Simulation summary

monoclinic hafnium dioxide (P21/c), substitutional La on the Hf site (La_Hf), charge +1, spin 1, about C1 symmetry, nucleus: O with 1 O at 2.10 Å and 4 Hf at 2.20 to 2.45 Å, 2.1 Å from the atom with the most spin / HSE06 (remark: a lower, rearranged state exists) / ¹⁷O principal hyperfine coupling constant (smallest in magnitude) -0.63 MHz / intermediate-magnitude principal value of the ¹⁷O hyperfine tensor -1.08 MHz / largest-magnitude principal value of the ¹⁷O hyperfine tensor -110 MHz / core-polarization contribution to the ¹⁷O isotropic hyperfine coupling constant 31.2 MHz
alpha-quartz silicon(IV) oxide (P3221), substitutional F on the O site adjacent to substitutional P on the Si site (F_O–P_Si), charge +1, spin 1/2, about C1 symmetry, nucleus: O with 1 P at 1.54 Å and 1 Si at 1.69 Å, 1.54 Å from the atom with the most spin / HSE06 (remark: this charge is never the stable one) / ¹⁷O principal hyperfine coupling constant (smallest in magnitude) -22.7 MHz / intermediate-magnitude principal value of the ¹⁷O hyperfine tensor -24.1 MHz / largest-magnitude principal value of the ¹⁷O hyperfine tensor -83.3 MHz / core-polarization contribution to the ¹⁷O isotropic hyperfine coupling constant 15.5 MHz
α-aluminium oxide (R-3c), substitutional As on the Al site (As_Al), charge +1, spin 1/2, about C3 symmetry, nucleus: O with 3 Al at 1.89 to 2.02 Å and 1 As at 2.00 Å, 2.0 Å from the atom with the most spin, mean of 3 alike / HSE06 (remark: this charge is never the stable one) / ¹⁷O principal hyperfine coupling constant (smallest in magnitude) -30.2 MHz / intermediate-magnitude principal value of the ¹⁷O hyperfine tensor -30.3 MHz / largest-magnitude principal value of the ¹⁷O hyperfine tensor -72.8 MHz / core-polarization contribution to the ¹⁷O isotropic hyperfine coupling constant 11.0 MHz